Sn2GeSiO8 (Cmm2, #35), (001)-plane biaxial strain: -1% / DFT-PBE / a-axis lattice constant: 6.421 Å / b-axis lattice constant: 6.437 Å / unit-cell edge length c: 6.105 Å / density ρ: 6.135 g/cm³ / average nearest-neighbor distance: 1.885 Å / shortest O–neighbor distance in the first coordination shell: 1.815 Å